According to DFT-PBE, LuPdZn (#189) has a formation energy of -0.73 eV per atom.
At the r2SCAN+rVV10 level, KNO2 (Cm) (remark: without LO-TO splitting) shows a highest zone-center phonon of 1355 cm⁻¹.
According to r2SCAN+D4, ordered GeI₁.₅Cl₀.₅ (#156) has a magnetic moment of 0.00 μB per atom.
According to PBEsol, harmonic, HfPdAu₂ (#59) (element: Au) has a root-mean-square displacement of Au along one axis at 298 K by PBEsol of 0.072 Å.
At the r2SCAN+rVV10 level, TlLuW₂O₈ (#164) shows a magnetic moment of 0.00 μB per atom.
According to DFT-r2SCAN, SrTiTeO₆ (#149) has a density of 4.76 g/cm³, an energy above competing phases of -39 meV/atom and a cohesive energy of 5.32 eV/atom.
At the DFT-r2SCAN level, Th₃SiN (#63) shows a formation energy of -0.94 eV per atom.
According to r2SCAN+rVV10, Sr₁₄C₃₈P₇ (#147) has a magnetic moment of 0.00 μB per atom.
According to LDA against the same mixture, CuZr₃Te₆ (#157) (compare: mixture) has an energy in LDA above the mixture of its competing phases of 23 meV per atom.
At the anisotropic Eliashberg theory in r2SCAN level, Y₂RhIr (#225) shows a superconducting temperature by anisotropic Eliashberg theory in r2SCAN of 0.0 K.
At the DFT-r2SCAN level, Cs3PO2S2 (Pnma) shows a magnetic moment of 0.00 μB per atom.
According to r2SCAN+rVV10, Y₃Pd₂Si₃ (#63) has a spin polarisation of the current, negative for the minority spin of 0.0 %, a root-mean-square Fermi velocity of 4.03 10⁵ m/s, a lowest plasma frequency of any direction of 1.54 eV, a resistivity times mean free path of 32.4 10⁻¹⁶ Ω m², a resistivity times mean free path, along the best axis of 24.9 10⁻¹⁶ Ω m² and a resistivity times mean free path, along the worst axis of 77.4 10⁻¹⁶ Ω m².
According to DFT-r2SCAN, Ba₂CaNbO₅(OH) (#8) has a density of 5.34 g/cm³, an energy above competing phases of 36 meV/atom and a cohesive energy of 5.82 eV/atom.
At the DFT-r2SCAN level, NaSr₄ (#194) shows a theoretical band gap of 0.00 eV.
At the DFT-r2SCAN level, HfTi₂Ga₄ (#139) shows a density of 8.03 g/cm³, a cohesive energy of 4.40 eV/atom and a states at Fermi level of 0.605 per eV per atom.
At the r2SCAN+rVV10 level, Ac2OsIrI (P-6m2) shows a formation energy of -0.81 eV per atom.
At the DFT-r2SCAN level, L12 YTl₃ shows a mean linear thermal expansion at 300 K in the full quasi-harmonic approximation by r2SCAN of 25.6 10⁻⁶/K and a share of the other modes' expansion at 300 K that stiffening modes cancel, by r2SCAN of 0.0 %.
According to DFT-r2SCAN, NaLaIrH₆ (#216) has a magnetic moment of 0.00 μB per atom.
At the r2SCAN+rVV10 level, KBa2AgO4 (I4/mmm) shows a magnetic moment of 0.00 μB per atom.
According to DFT-r2SCAN, CuBr (#129) has a static permittivity behind the polarons of 9.5.
At the DFT-r2SCAN level, YbPtSn (#189) shows a formation energy of -1.05 eV per atom.
At the DFT-r2SCAN level, (NH₄)₃Si₄H₈Cl₃ (#3) shows a density of 1.35 g/cm³, an energy above competing phases of 37 meV/atom and a cohesive energy of 3.16 eV/atom.
According to DFT-r2SCAN, Hf2ReIr (P4/mmm) has a volume of 17.3 Å³ per atom.
According to DFT-r2SCAN, RuO3 (R-3c) (remark: the magnetic order is undecided) has a magnetic moment of 0.00 μB per atom.